Simulation summary

Al$_2$P$_4$Sr$_3$ [C2/c], cobalt atom occupying an aluminum lattice site (CoAl) | r2SCAN with HSE06 band edges | zero-phonon transition energy for electron capture by the q = 0 defect 1.42 eV | Franck–Condon relaxation energy on electron trapping by the 0 charge state 0.35 eV | average phonon energy for electron capture in charge state 0 29 meV | lower bound on the Huang–Rhys factor S for electron capture in charge state 0 12.0 | classical ΔE$_b$ for nonradiative electron capture at charge 0 0.83 eV | luminescence band maximum for radiative capture of an electron by the defect with charge 0 1.07 eV
Cl$_3$I$_2$Ta [P$\bar{1}$], molybdenum atom occupying a tantalum lattice site (MoTa) | r2SCAN+rVV10 with HSE06 band edges | zero-phonon line for hole capture in charge state -1 1.56 eV | reorganisation energy λ for hole capture by a centre of charge -1 0.26 eV | mean phonon energy of the q → q + 1 hole-capture transition with q = -1 28 meV | Huang–Rhys factor (lower bound) for hole capture in the -1 charge state 9.1 | crossing-point barrier for nonradiative multiphonon hole capture by the center in charge state -1 1.66 eV | emission peak energy for radiative hole capture in charge state -1 1.30 eV
ε-Bi$_2$O$_3$, europium atom occupying a bismuth lattice site (EuBi) | r2SCAN with HSE06 band edges | zero-phonon line for hole capture in charge state -1 2.29 eV | reorganisation energy λ for hole capture by a centre of charge -1 0.54 eV | mean phonon energy of the q → q + 1 hole-capture transition with q = -1 43 meV | Huang–Rhys factor (lower bound) for hole capture in the -1 charge state 12.5 | crossing-point barrier for nonradiative multiphonon hole capture by the center in charge state -1 1.42 eV | emission peak energy for radiative hole capture in charge state -1 1.75 eV
CdCl$_8$Na$_6$ [Fm$\bar{3}$m], native cadmium interstitial (Cd$_{i}$) | r2SCAN with HSE06 band edges (remark: further charges may be stable) | zero-phonon line for hole capture in charge state +1 3.43 eV | reorganisation energy λ for hole capture by a centre of charge +1 1.42 eV | mean phonon energy of the q → q + 1 hole-capture transition with q = +1 24 meV | Huang–Rhys factor (lower bound) for hole capture in the +1 charge state 59.0 | crossing-point barrier for nonradiative multiphonon hole capture by the center in charge state +1 0.71 eV | emission peak energy for radiative hole capture in charge state +1 2.01 eV